First-principles data

Formula; System; Method; Remark; Thermochemical onset at 0 K [eV]
the gas-phase dissociative electron attachment e⁻ + Sn(O)Me → SnO + CH3⁻; -; PBE0-D3(BJ)//ωB97X-D3(BJ); not checked against measurements; 0.80
dissociative electron attachment to gas-phase IrFCl3 yielding IrFCl2⁻ + Cl; -; B2GP-PLYP-D3(BJ)//ωB97X-D3(BJ); not checked against measurements; -0.84
dissociative electron attachment to gas-phase B(SiH3)Cl2 yielding B(SiH3)Cl⁻ + Cl; -; CCSD(T)//ωB97X-D3(BJ); "not checked against measurements; a ground state's spin is unsure"; 4.15
dipolar dissociation (DD) channel e⁻ + IrH(PF3)3 → H⁻ + [Ir(PF3)3]⁺ + e⁻ (gas phase); -; PBE0-D3(BJ)//ωB97X-D3(BJ); not checked against measurements; 10.29
reaction Zr(SH)3(g) + e⁻ → Zr(SH)2⁺(g) + SH⁻(g) + e⁻; -; PBE0-D3(BJ)//ωB97X-D3(BJ); not checked against measurements; 8.55
gas-phase dissociative electron attachment e⁻ + α-terpinene → C10H15 (SMILES C[C](C)C1=CC=C(C)CC1) + H⁻; parent molecule: 1-isopropyl-4-methyl-1,3-cyclohexadiene; B2GP-PLYP-D3(BJ)//ωB97X-D3(BJ); "not checked against measurements; spin-contaminated"; 2.79
dissociative ionization channel e⁻ + InOF → InO⁺ + F + 2e⁻ (gas phase, cation as an ion–neutral complex); -; ωB97M-V//ωB97X-D3(BJ); not checked against measurements; 12.79
the gas-phase dissociative electron attachment e⁻ + ZnCp → Zn + Cp⁻; -; PBE0-D3(BJ)//ωB97X-D3(BJ); not checked against measurements; -1.02
the gas-phase dissociative electron attachment e⁻ + BCl3(OH2) → BCl2(OH2)⁻ (as loosely held pieces) + Cl; -; B2GP-PLYP-D3(BJ)//ωB97X-D3(BJ); not checked against measurements; 3.36
dissociative electron attachment to gas-phase MoH4 yielding H⁻ and MoH3; -; B2GP-PLYP-D3(BJ)//ωB97X-D3(BJ); not checked against measurements; 1.89
the gas-phase dissociative ionization e⁻ + Si2Me6 → SiMe2(SiMe3)⁺ + CH3 + 2 e⁻; -; PBE0-D3(BJ)//ωB97X-D3(BJ); not checked against measurements; 9.70
the gas-phase ion-pair formation e⁻ + SnCl3Br → SnCl3⁺ + Br⁻ + e⁻; -; CCSD(T)//ωB97X-D3(BJ); not checked against measurements; 8.44
the gas-phase dissociative electron attachment e⁻ + Sn(dmamp)2 → Sn(dmamp)⁻ (rearranged) + dmamp; dmamp: 1-dimethylamino-2-methyl-2-propoxo; r2SCAN-D4//ωB97X-D3(BJ); not checked against measurements; 3.10
SiHF⁺ + Br + 2e⁻ channel in electron ionization of gaseous SiHFBr; -; B2GP-PLYP-D3(BJ)//ωB97X-D3(BJ); not checked against measurements; 12.03
gas-phase dissociative ionization e⁻ + BH2(tBu) → BH2⁺ + tBu + 2 e⁻; -; PBE0-D3(BJ)//ωB97X-D3(BJ); not checked against measurements; 12.31
gas-phase dissociative electron attachment e⁻ + Mo(NtBu)Me2 → MoMe2⁻ + NtBu; -; PBE0-D3(BJ)//ωB97X-D3(BJ); "not checked against measurements; a ground state's spin is unsure"; 3.85